insertion channel of the gas-phase SiH2 + Ta(CH3)3Cl2 reaction leading to Ta(SiH2Cl)(CH3)3Cl by ωB97X-D3(BJ) (remark: the bond is only partly broken in the product) -> Hirshfeld charge on the Ta in the product 0.53 e, Hirshfeld charge on the Si in the product 0.19 e
formation of Ta((CH3)3CNH)(N(CH3)2)3(NH2NH) from Ta((CH3)3CN)(N(CH3)2)3 and N2H4 in the gas phase by ωB97X-D3(BJ) -> Hirshfeld charge on the Ta in the product 0.69 e
insertion channel of the gas-phase SiCl2 + TaBr5 reaction leading to Ta(SiBrCl2)Br4 by ωB97X-D3(BJ) (remark: the bond is only partly broken in the product) -> Hirshfeld charge on the Ta in the product 0.36 e, Hirshfeld charge on the Si in the product 0.18 e
formation of Ta((CH3)3CNH)(N(CH3)2)3(CH3O) from Ta((CH3)3CN)(N(CH3)2)3 and CH3OH in the gas phase by ωB97X-D3(BJ) -> Hirshfeld charge on the Ta in the product 0.75 e